First-principles data

- HgPbSTe [#160]: GGA-PBE computed VBM–CBM gap 0.00 eV